Calculated properties

With r2SCAN, we obtain for an O atom (bonded to 1 Ga and 3 Zn at 1.83 to 2.47 Å) in amorphous ternary oxide containing gallium and zinc in a mole ratio of 1 to 2 (pristine, quenched model 4) (remark: such values missed their lab check; a learned potential made the glass) a ¹⁷O NMR quadrupolar coupling parameter C_Q of 4.49 MHz and an electric field gradient asymmetry parameter of 0.43.
With rev-vdW-DF2, we obtain for Ni(tmeda)Cl2 adsorbed on Al/Ni-terminated NiAl(110) precovered with 7.3 CH3 per nm² (1.64 nm² cell, tmeda: tetramethylethylenediamine) (remark: this method missed its lab check on clean surfaces) an adsorption energy (negative values indicate binding) of -1.12 eV and a change in E_ads with respect to the pristine surface (positive = less strongly bound) of 0.49 eV.
Calculations on the gas-phase dissociation AlMe3(AsH3)⁻ (in loosely held pieces) → AlMe2(AsH3)⁻ (as loosely held pieces) + CH3 with ωB97M-V//ωB97X-D3(BJ) (remark: not checked against measurements) yield an energy change on dissociation at 0 K of 3.29 eV.
With rev-vdW-DF2//r2SCAN+rVV10, we obtain for the ligand transfer F* + SiCl(CH3)3 → Cl* + SiF(CH3)3, which hands Cl to a top Zn atom (originally bonded to 5 F) on ZnF2(110) (lateral cell area of 1.65 nm²) (remark: r2SCAN+rVV10 missed its lab check on barriers; a more strongly bound state lies off this path) an overall activation barrier including product desorption (maximum energy increase from any state to a subsequent one) of 0.86 eV.
Calculations on an ordered monolayer of the carboxylic acid C13H23F3O2 (R-COOH → RCOO* + H*, R = 12,12,12-trifluorododecyl, H* on a surface anion) on clean wurtzite ZnO(10-10) slab (grafting density 2.98 molecules/nm², 1 per simulation cell) with rev-vdW-DF2 yield a number of gauche dihedrals in the tail chains of 0 per cell, an average number of bonds between adsorbate and surface, Nb of 2 per molecule and an average O–Zn bond length (molecule–surface) of 2.01 angstrom.
Calculations on the etch step *HfCl + HCl(g) → *HfCl-Cl + H (on 1 O), where Cl is shared with Hf (HCl splitting its H-Cl bond; once the site has reacted with 1 HCl) on adsorbate-free m-HfO2(001) (lateral cell area of 1.06 nm²) with rev-vdW-DF2//r2SCAN+rVV10 (remark: not checked against measurements; the surface is metastable, as it has a lower form) yield an activation energy from the adsorbed state of 0.09 eV, a transition state energy with respect to the separated reactants of -0.12 eV, a reverse activation energy of 0.75 eV and an overall barrier height, max(Ej − Ei) for state j after state i of 0.09 eV.
With ωB97M-V/SMD//B3LYP-D4, we obtain for Int-1 of the acidic (H3O⁺) hydrolysis of Si–O in the SiO2 model cluster SiF3–OSi(OH)3 (aqueous) (4 further explicit waters, etchant at 1 mol/L, associative path; at this point: adduct) a Si–O(leaving group) Wiberg bond index of 0.68, an intrinsic atomic orbital (IAO) charge on the Si center of 2.05 e and an IAO partial charge of the leaving oxygen atom of -1.03 e.
Calculations on an O atom (bonded to 4 In; 3.91 Å from the defect) at an O vacancy holding two H (charge 0; as two H on metals; the missing O was bonded to 3 In; nearest metals In at 2.2 Å, In at 2.3 Å, In at 2.4 Å, In at 3.2 Å and In at 3.2 Å) in amorphous In2O3 with r2SCAN (remark: such values missed their lab check; a learned potential made the glass) yield a ¹⁷O NMR quadrupolar coupling parameter C_Q of -1.90 MHz and an electric field gradient asymmetry parameter of 0.38.
Calculations on the gas-phase oxidative addition Ru(Me-amd)2(CO) + HCl → RuH(Me-amd)2Cl(CO) (Me-amd: N,N'-dimethylacetamidinate) with transition-state theory with Eckart tunneling on ωB97M-V//ωB97X-D3(BJ) (remark: this method missed its lab check on rates; part of the path wasn't followed, so the barrier may be higher; one step's saddle wasn't found in DFT; overstated, as the saddle lies below the reactants; may be far slower at low pressure) yield a log10 P_rxn (per collision, T = 100 °C, high-pressure limit) of -0.8, a log10 P_rxn (per collision, T = 200 °C, high-pressure limit) of -1.3, a log10 P_rxn (per collision, T = 300 °C, high-pressure limit) of -1.7 and a log10 P_rxn (per collision, T = 400 °C, high-pressure limit) of -1.9.
With rev-vdW-DF2, we obtain for gaseous Lu(C8H17N2)3 (C8H17N2 has SMILES CC[N-]C(C)=NC(C)(C)C) (from the crystal, s.g. P21/c, 4 f.u./primitive cell, hypothetical packing copied from the Gd compound) a dipole moment magnitude of 0.44 D and a Lu-N bond length (avg.) of 2.302 angstrom.
Calculations on the etch step (*Ge)3GeH + MeOH(g) → (*Ge)3Ge(OCH3) + H2(g) (MeOH replacing H) on Ge(111) surface with each topmost Ge atom bonded to one H atom (periodic slab with a lateral area of 1.25 nm²) with transition-state theory on r2SCAN+rVV10 (remark: this method missed its lab check on barriers) yield a log10 of the elementary-step rate per free surface site in s⁻¹ from the gas at p = 1 Torr and T = 25 °C of -20.9, a log10 of the elementary-step rate per free surface site in s⁻¹ from the gas at p = 1 Torr and T = 250 °C of -11.1, a log10 of the elementary-step rate per free surface site in s⁻¹ from the gas at p = 1 Torr and T = 600 °C of -5.7, a log₁₀[k(25 °C)/s⁻¹] for reaction from the adsorbed complex of -13.9 and a log₁₀[k(250 °C)/s⁻¹] for reaction from the adsorbed complex of -3.1.
With binary-encounter-Bethe (BEB) theory on G0W0 levels//ωB97X-D3(BJ), we obtain for gaseous W(CO)5(PMe3) (name: pentacarbonyl(trimethylphosphine)tungsten) (remark: not checked against measurements) a σ_ion (total, electron impact, 50 eV) of 32.5 Å², a σ_ion (total, electron impact, 70 eV) of 34.8 Å², a σ_ion (total, electron impact, 100 eV) of 34.3 Å², a σ_ion (total, electron impact, 200 eV) of 27.8 Å², a σ_ion (total, electron impact, 500 eV) of 16.6 Å² and a σ_ion (total, electron impact, 1000 eV) of 10.2 Å².